First-principles data

crystal; symmetry; case; method; remark; result; experiment
Sn2S3Se; P-1; -; HSE06+D3; -; theoretical smallest direct gap 1.872 eV; -
trigonal Cs₂PbCl₆ (cesium lead chloride); #164; -; LDA; doubtful; hole conductivity effective mass (directional harmonic mean) 2.973 m_0; -
Ba4Bi2S; I4/mmm; -; PET-OMat-S (machine-learned potential); -; compression modulus 26 GPa; -
rocksalt HfN; -; Ag at the Hf position, site fraction 1/27; r2SCAN+SOC; doubtful: it includes the strain energy of another functional's geometry; ΔE_sub 4.40 eV; -
hexagonal MoTe₂ (molybdenum telluride); #186; isolated sheet, 2-layer-thick film; r²SCAN; -; ionization energy 5.05 eV; MoTe2 (P63/mmc): ionisation energy = 4.9 eV ((0001) face, photoemission)
orthorhombic Zr₄Nb₄BiSb₃ (zirconium niobium bismuth antimonide); #38; -; r²SCAN; -; "transverse wave speed c_T in a polycrystalline solid 2.170 km/s; Debye temperature (elastic) 261.5 K"; -
trigonal intermetallic Nb₃V₄Sn₂(11-20); #164; thickness t = 6.7 Å; r²SCAN; -; vacuum work function 4.35 eV; -
tetragonal BaCdAsF(100); #129; thickness t = 10.9 Å; GGA-PBEsol; -; ionization energy 3.60 eV; -
TlGaSe2; I4/mcm; (100) surface, 15.9 Å film; MS1; -; ionization energy 5.91 eV; -
Pt3SeTe5; P31m; (10-10) surface, 18.1 Å film; SG4; -; vacuum work function 4.70 eV; -
LaNiO3; R-3c; -; GGA-PBEsol; -; density of states within about 0.4 eV of the Fermi energy 0.415 states/eV per atom; -
CdAl4SbAs2PSe; Pm; -; WC; doubtful: it includes the strain energy of another functional's geometry; E_form -0.42 eV/atom; -
triclinic In₃Te₂S₂; #2; -; TM; -; density of states within about 0.4 eV of the Fermi energy 0.251 states/eV per atom; -
orthorhombic Ni₂InTe (nickel indium telluride); #57; (100) slab, thickness t = 7.9 Å; GGA-PBEsol; -; γ_surf 1.32 J m-2; -
monoclinic Ga₄Al₃As₆Sb; #8; neutral Al monovacancy (site 1 of 3), supercell size: 56 atoms, reference: pure elements; PET-OMat-S (machine-learned potential); -; formation energy 2.73 eV; -
monoclinic KLiZnTe₂ (potassium lithium zinc telluride); #12; (100) slab, thickness t = 6.0 Å; HSE12; -; ionization energy 4.37 eV; -